Simulation summary

CuGeO3 (001) [Pmmn, #59]
functional: r2SCAN+U+rVV10
ionisation energy: 7.2 eV

Fe4O5 [Cmcm, #63]
functional: r2SCAN+U
crystallographic density Dx: 5.57 g/cm^3
formation energy with respect to competing phases: 61 meV/atom

SnIrHo [P-62m, #189], V_Ho (q = 0) defect, Ho-rich
functional: r2SCAN
energy of formation: 4.1 eV

Nb8TaC3P5SBr [P3m1, #156]
functional: r2SCAN+D4
formation energy per atom: -1.0 eV per atom